Calculated properties

Task: estimate the r²SCAN result for CaMgF4 (P2/c).
Answer: E_f -4.00 eV/atom

Q: What does r2SCAN+rVV10 give for tetragonal sodium thiophosphate (#114)?
A: The E_f is -1.06 eV/atom.

Task: estimate the r2SCAN+rVV10 result for barium hexafluorostannate (#148).
Answer: E_f -3.42 eV/atom

Q: What does optB86b-vdW give for HfTe (hafnium telluride) (#129)?
A: The E_f is -0.69 eV/atom.

Q: What does r²SCAN give for V3GaC (vanadium gallium carbide) (#63)?
A: The E_f is -0.49 eV/atom.

Task: estimate the r²SCAN result for the Li-Ir-Sn compound LiIrSn4 (#140).
Answer: E_f -0.28 eV/atom

Task: estimate the r2SCAN+rVV10 result for IPdSe (#131).
Answer: E_f -0.30 eV/atom

Q: What does r²SCAN give for the Zr-Co-In-Pb compound Zr4Co2In4Pb (#10)?
A: The E_f is -0.37 eV/atom.

Q: What does r²SCAN give for TiNiP (titanium nickel phosphide) (#62)?
A: The E_f is -1.13 eV/atom.

Q: What does r²SCAN give for AgPtO2 (silver platinum oxide) (#10)?
A: The E_f is -0.44 eV/atom.

Task: estimate the r2SCAN+rVV10 result for Bi2Te3-type diindium tritelluride (#166).
Answer: E_f -0.37 eV/atom
Experimentally, In2Te3 (F-43m) has a formation enthalpy of -47 kcal/mol (298 K).

Q: What does rev-vdW-DF2 give for LiOH·H2O (#12)?
A: The E_f is -1.35 eV/atom.
In experiments on it, the formation enthalpy is -1.36 eV/atom.

Task: estimate the r2SCAN+rVV10 result for LaNiAs2 (lanthanum nickel arsenide) (#119).
Answer: E_f -1.04 eV/atom

Q: What does r²SCAN give for Hg3ZnS4 (mercury zinc sulfide) (#215)?
A: The E_f is -0.39 eV/atom.

Task: estimate the r²SCAN result for Hf4TiN5 (hafnium titanium nitride) (#166).
Answer: E_f -1.88 eV/atom

Task: estimate the HSE result for GeIn2Te (#122).
Answer: E_f -0.22 eV/atom

Task: estimate the r²SCAN result for Mg2Ga (P-62c).
Answer: E_f -0.15 eV/atom
Experiment gives Mg2Ga (P-62c) a formation enthalpy of -35.1 kJ/mol (referred to solid Mg and solid Ga).

Q: What does r²SCAN give for Fe3NiSi (iron nickel silicide) (#198)?
A: The E_f is -0.25 eV/atom.

Q: What does r²SCAN give for the Mn-Fe-Sn compound MnFeSn4 (#97)?
A: The E_f is 0.07 eV/atom.

Q: What does r2SCAN+rVV10 give for Ca3PSb (#221)?
A: The E_f is -1.17 eV/atom.

Task: estimate the r²SCAN result for Ti5FeSb2 (I4/mcm).
Answer: E_f -0.44 eV/atom

Task: estimate the r²SCAN result for LaNiSb (lanthanum nickel antimonide) (#194).
Answer: E_f -0.97 eV/atom

Q: What does r2SCAN+U+rVV10 give for CoC4H2O4·3H2O (#2)?
A: The E_f is -0.92 eV/atom.

Q: What does r²SCAN give for Cr3RhN (chromium rhodium nitride) (#221)?
A: The E_f is -0.34 eV/atom.

Q: What does r2SCANh give for colquiriite-type CaF6FeLi?
A: The E_f is -3.38 eV/atom.

Task: estimate the r²SCAN result for MgTi4Fe3Co2 (R-3m) (no spin).
Answer: E_f -0.17 eV/atom

Task: estimate the r²SCAN result for Ba6Au3In (Amm2).
Answer: E_f -0.56 eV/atom

Q: What does r²SCAN give for barytocalcite barium calcium carbonate?
A: The E_f is -2.44 eV/atom.

Task: estimate the r²SCAN result for BaPt2As2 (I4/mmm).
Answer: E_f -0.86 eV/atom

Task: estimate the r2SCAN+U+rVV10 result for nickel ultraphosphate (#14).
Answer: E_f -2.19 eV/atom

Task: estimate the r²SCAN result for Hf3Ni4As4 (Pm).
Answer: E_f -0.79 eV/atom

Q: What does r²SCAN give for Ti5S8 (titanium sulfide) (#12)?
A: The E_f is -1.61 eV/atom.